DFT results

the aqueous half-reaction [Ru(NH3)4(H2O)2]⁴⁺ + e⁻ ⇌ [Ru(NH3)4(H2O)2]³⁺
functional: r2SCAN-D4/SMD//B3LYP-D4 with 12 explicit outer waters
remark: the method's mean absolute error on like measurements is 0.30 V; a species often fell apart among outer waters
standard reduction potential vs SHE: 1.48 V

single Se atom on a pristine freestanding 1H-WS2 monolayer
functional: rev-vdW-DF2 on r2SCAN+rVV10 geometries
remark: r2SCAN+rVV10 missed the one such barrier measured; bonds of the sheet break open; new bonds form within the sheet; the atom probably desorbs more easily than it passes; partly strain, at r2SCAN+rVV10's lattice constant
barrier to pass through the sheet from where it lands: 7.15 eV

pyridine adsorbed on fluorinated α-Al2O3(0001), with 5.1 terminal F and 5.1 bridging F per nm², non-dissociative adsorption, θ = 0.73 nm⁻²
functional: rev-vdW-DF2//r2SCAN+rVV10
remark: not checked against measurements; a bond of the surface opens
adsorption energy (negative if bound): -1.72 eV

β-Si3N4(0001) with 6.0 Si-H and 6.0 NH per nm², recoil ejection of SiH from the surface, kick along the outward normal to the group SiH as a whole, which has 3 Si-N bonds to the surface and whose Si lies 1.16 Å below the highest atom, 1.50 nm² cell at 0 K, one trajectory after a recoil of 19.9 eV
functional: r2SCAN molecular dynamics
remark: may be off, as the trajectory didn't conserve energy well
gain in potential energy (at 225.44 fs): 14.23 eV
gain in potential energy (at 270.78 fs): 14.60 eV
gain in potential energy (at 409.26 fs): 15.23 eV

a shorted capacitor of polar (Pca21) Hf0.5Zr0.5O2 (001) between Mo(110) electrodes, 8 cation planes thick, ordered alloy, bcc Mo strained to fit the film, abrupt single-domain model, polarization counted from cubic fluorite, polarized from bottom to top, with one added O atom between cation planes 1 and 2 from the bottom, one per 79 Å², neutral cell
functional: RPBE on r2SCAN+rVV10 geometries
remark: not checked against measurements; the defect may be spread over several sites
formation energy of the added O (relative to O2 at 0 K, uncorrected): -1.87 eV

bare (111) surface of bixbyite In2O3, band of the Hf-Cl stretch of Cl bonded to Hf (mixed with the In-O stretch of O bonded to Hf and two In; the higher in wavenumber of 2 such; one mode per cell) at the reacting site after the step HfCl4 → HfCl3* + Cl*, slab model with a cell area of 1.8 nm²
functional: rev-vdW-DF2
remark: not checked against measurements; the product may have lower forms
infrared intensity (per cell, field normal to the surface): 9.6 km/mol

one Re atom on free-standing monolayer 1T-PtS2 with two S vacancies, one in each face and as close as they can be
functional: r2SCAN+rVV10
remark: this method missed its lab check; the empty opening is metastable; a lower state that displaces an atom of the sheet isn't counted
binding energy (at its deepest site, against the free atom, positive if bound): 5.86 eV
energy relative to bulk Re (at its deepest site): 2.10 eV

Zn solute at the Ru(0001)∥BLG coincidence-lattice interface, substitution on the most compressed Ru site at one solute atom per 0.82 nm², 13:16 surface-cell supercell, twisted 13.9°, graphene strained by -1% and -1%
functional: r2SCAN+rVV10
remark: not checked against measurements; an idealized interface, with no sites tried inside the graphene
segregation energy from a substitutional site in bulk Ru (negative if bound): -0.70 eV

Al-for-Si substitution in the near-interface region of SiO2 on polar-oriented 4H-SiC, 5.9 Å into the 4H-SiC from interface 1, the Si face, (0001), of 4H-SiC against SiO2, at a site bonded to 4 C, Fermi level at the VBM of 4H-SiC, against fcc Al and Si
functional: DFT-HSE06
remark: one site in one model; a hybrid's energy for a metal is a doubtful reference; not checked against measurements
formation energy (charge 0): 1.99 eV
formation energy (charge -1): 2.54 eV

4H-SiC, Al_{Si}-Si_{C}, 4H polytype, charge 0, spin 1/2, on the quasi-cubic site of C and the quasi-cubic site of Si, about C3v symmetry, nucleus: Al with 3 C at 1.93 Å and 1 Si at 2.36 Å, part of the defect, 2.36 Å from the atom with the most spin
functional: PBEsol on HSE06 geometries
quadrupole coupling eQVzz/h of ²⁷Al: 17.7 MHz
net spin on the atom (in its Voronoi cell): 0.106 electrons

SiHCl3 adsorbed on Si-terminated IrSi(011) (axes b < a < c) precovered with 5.1 F per nm², periodic surface cell of 1.57 square nanometres
functional: optB88-vdW//rev-vdW-DF2
remark: the same calculation in rev-vdW-DF2 missed its lab check on clean surfaces
adsorption energy (negative if bound): -0.60 eV
change in adsorption energy from the clean surface (positive if weaker): -0.05 eV

amorphous gallium zinc oxide with an atomic Ga:Zn ratio of 5:1, O atom (bonded to 2 Ga and 1 Zn; 2.97 Å from the defect) at interstitial H (charge -1; as H on metal; nearest metals Ga at 1.6 Å, Ga at 2.1 Å, Ga at 2.5 Å, Ga at 3.0 Å and Ga at 3.7 Å)
functional: LAK on r2SCAN geometries
remark: such values missed their lab check; a learned potential made the glass; usually not the lowest form at this charge; includes a lasting rearrangement of the glass
quadrupole coupling C_Q of ¹⁷O: 4.50 MHz

interstitial hydrogen near the HfO2/Si(001) heterointerface, 0.8 Å into the amorphous HfO2 from interface 2, the lower (001) face of Si against HfO2, bonded to 1 O at charge +1, bonded to 2 Hf at charge -1
functional: HISS
remark: one site in one model; one charge is only metastable; its rebonding leaves an atom further out short of a bond; its depth differs with its charge; the same calculation in HSE06 missed its lab check
transition level above valence band of Si (0/-1): -0.20 eV

hexagonal La2O3, Y_{La}-V_{O}, most favourable atomic arrangement for each defect charge
functional: DFT-r2SCAN
remark: not checked against measurements
lowest principal value of the elastic dipole (positive if it expands the crystal) (charge 0): -1.1 eV
middle principal value of the elastic dipole (positive if it expands the crystal) (charge 0): -0.6 eV
highest principal value of the elastic dipole (positive if it expands the crystal) (charge 0): 0.1 eV

Ge(111) surface with each topmost Ge atom bonded to one H atom, etch step (*Ge)SiHF2 → *GeF + SiHF(g) (SiHF leaving), lateral cell size: 1.25 nm²
functional: r2SCAN+rVV10
change in the cell's outward dipole (after the step, with any gaseous product gone, from the surface before the step): -0.07 e Å

AlAs in F-43m, No. 216, (100) biaxial tension, equal in-plane strains, zero out-of-plane normal stress
functional: DFT-PBEsol
mean in-plane true stress (at 0.8% biaxial strain): 0.85 GPa
mean in-plane true stress (at 2% biaxial strain): 2.03 GPa
mean in-plane true stress (at 4% biaxial strain): 3.78 GPa
mean in-plane true stress (at 6% biaxial strain): 5.29 GPa
mean in-plane true stress (at 8% biaxial strain): 6.64 GPa
mean in-plane true stress (at 10% biaxial strain): 7.85 GPa